Simulation summary

I<sub>3</sub>K<sub>2</sub>Na (space group P-3m1) by PET-OMat-S (machine-learned potential) (remark: without LO-TO splitting) -> top optical phonon 139 cm-1
MoHgInF6 (space group P312), on the lattice of MoZnInF6 by GW (G0W0@r2SCAN) -> calculated band gap 2.20 eV
In<sub>7</sub>P<sub>5</sub>Sb<sub>2</sub> (space group R3m) by r2SCAN -> lowest optical phonon at the zone centre (negative if imaginary) 23.89 cm⁻¹
Be<sub>2</sub>CdTe<sub>6</sub>Zn<sub>3</sub> (space group P1) by PBEsol -> hole mass (harmonic mean over directions) 0.240 m_e, shear modulus (Hill average) 26.00 GPa, Young's modulus (Hill average) 66.74 GPa, highest zone-centre vibration of the computed cell 454.0 cm⁻¹, energy of mixing from BeCd2Te3 and BeZn2Te3 in the Cc structure 4.860 meV/atom, Poisson's ratio (Hill average) 0.284